Computed values

CSSc2 (P63/mmc)
functional: hybrid DFT (HSE06)
remark: doubtful
computed band-gap energy: 0.42 eV

Pt2SrZn3 (P6/mmm), +3.38% shear strain between [11-20] and [1-100]
functional: hybrid DFT (HSE06)
computed band-gap energy: 0.00 eV

NbPt3Ru6Ta2 (C2/m), at 2 GPa
functional: hybrid DFT (HSE06)
computed band-gap energy: 0.00 eV

Ac2Se2Te (P-3m1)
functional: LAK
computed band-gap energy: 2.47 eV

Nb (Fddd), at 9 GPa
functional: hybrid DFT (HSE06)
computed band-gap energy: 0.00 eV
experimental value: Nb (Im-3m) at ambient pressure: band gap 0 eV (a metal, no gap)

Hf2SSeTe2 (Pm)
functional: BEEF-vdW
computed band-gap energy: 0.00 eV

CdGeLi2Se2Te2 (Fmm2), +2% biaxial strain in the (010) plane, other dimensions held
functional: DFT-PBEsol
computed band-gap energy: 0.48 eV

AsAuKRb (Ama2)
functional: BLYP
computed band-gap energy: 1.08 eV

CuPt4 (I4/m)
functional: HISS
computed band-gap energy: 0.00 eV

EuInLaZn (Imm2)
functional: HSE12s
computed band-gap energy: 0.00 eV

Cl4Cs2Yb (I4/mmm), -0.75% biaxial strain in the (001) plane
functional: hybrid DFT (HSE06)
computed band-gap energy: 2.77 eV

Cd4SnS5 (I4/mmm)
functional: TM
computed band-gap energy: 0.00 eV

Li3Cu (Pmm2)
functional: hybrid DFT (HSE06)
computed band-gap energy: 0.00 eV

C6HfNbTa4 (P3m1)
functional: DFT-PBEsol
computed band-gap energy: 0.00 eV

NaLiCdTiO4 (I-4), +3% biaxial strain in the (001) plane
functional: M08-SO
computed band-gap energy: 6.85 eV

InAl7N5AsP2 (Pm), +1% uniaxial strain along [010]
functional: AM05
computed band-gap energy: 0.00 eV